PET-MAD-S 1.6+D3(BJ) (machine-learned potential) run on Rn (Im-3m) finished: energy relative to fcc = 0.01 meV per atom
PET-OMat-S+D3(BJ) (machine-learned potential) run on xenon (Fm-3m), initial space group R-3m finished: energy relative to fcc = 1.05 meV per atom
DFT-r2SCAN run on krypton (Im-3m) (remark: doubtful: it includes the strain energy of another functional's geometry) finished: energy relative to fcc = 3.87 meV per atom